Calculated properties

| compound | functional | energy referenced to the starting point [eV] |
|---|---|---|
| Si: the Si(001) surface with 1 As, 2 B and 1 H added, structure 93aa06 | PBEsol | -2.09 |